Simulation summary

- InFe₂Zr₂ (No. 127): GGA-PBEsol volume 17.0 Å³/atom
- Co₂IrSc (No. 123): r²SCAN (remark: doubtful: a missing or small moment may come from starting with too little spin, or none) formation energy -0.13 eV/atom
- ZnPb₅S₃Te₃ (No. 156), lattice parameters set to Pb₅CdS₃Te₃ values: r2SCANh theoretical band gap 1.23 eV
- Hf3NbCN3 (Amm2): LDA density of states within about 0.2 eV of the Fermi level 0.300 states/eV per atom
- double perovskite NbFeSr₂O₆ (No. 87): vdW-DF2 (remark: not the ground state) formation energy -2.98 eV/atom
- Hf6MnAs2 (P-62m): r²SCAN formation energy -0.63 eV/atom
- MnCa₂O₃Br (No. 129): rVV10 (remark: not the ground state) volume 15.7 Å³/atom
- AlNd₂NO₃ (No. 107): HSE06 magnetic moment 0.86 μB/atom
- Fe2Ru9Cu (P4/mmm), -1.5% biaxial strain in the (001) plane: GGA-PBEsol volume 12.5 Å³/atom
- Pt₂MnMgN (No. 123): PBEsol+DMFT (remark: not the ground state) theoretical band gap 0.00 eV
- CsRbPtH4 (I-4m2): HSE06 lattice constant a 6.201 Å, lattice constant c 8.443 Å, density 4.271 g/cm³, mean distance to the nearest neighbour 2.062 Å, shortest distance from Cs to its first shell of neighbours 3.091 Å, longest distance from Cs to its first shell of neighbours 3.091 Å
- Ag2SnSe2Te (Cmc21): r²SCAN theoretical smallest direct gap 0.238 eV
- AlFe₂ScO₆ (No. 123): SevenNet-l3i5 (machine-learned potential) volume 11.2 Å³/atom
- YbI₂ (No. 58), shear strain of +5.4% between the [001] and [100] directions: EV93 (remark: 4f levels left out) median energy of the optical transitions 7.274 eV
- Ni₄Co (No. 87): PET-OMat-S (machine-learned potential) volume 10.8 Å³/atom
- Al6Se5S (P3m1), -1.5% biaxial strain in the (0001) plane: HSE06+D3 strain normal to the (0001) plane 0.753 %
- Rh₄Sb₄SeS₃ (No. 146): HSE03 theoretical smallest direct gap 1.599 eV
- VNbZrN₃ (No. 44), (001) biaxial strain, ε∥ = -2.4%, ε⊥ = 0: rSCAN density of states within about 0.2 eV of the Fermi level 0.391 states/eV per atom, spin polarisation near the Fermi level 21.48 %, largest spin moment on one atom 1.646 μB
- FeCoF6 (R-3): r2SCAN+rVV10 largest spin moment on one atom 4.075 μB
- Ni₄PdPtRu₂ (No. 25): GGA-PBEsol density of states within about 0.2 eV of the Fermi level 1.720 states/eV per atom
- AgCo₄Ti₅ (No. 123): PBEsol+DMFT largest lasting moment of a d shell in the paramagnet 0.410 μB, largest instantaneous moment of a d shell 1.688 μB, mass enhancement of the quasiparticles 1.511
- MoMn₂N (No. 160), +1% (112̄0) biaxial strain: GGA-PBEsol volume 10.5 Å³/atom
- MgAg2GeTe4 (Ama2): r²SCAN (remark: doubtful: the gap is so narrow that the bands may be inverted) hole mass (harmonic mean over directions) 0.183 m_e
- K₃SbO₄ (No. 218), -3% (001) biaxial strain: PET-OMat-S (machine-learned potential) energy relative to the unstrained cell 8.694 meV/atom, mean in-plane stress, positive in tension -2.295 GPa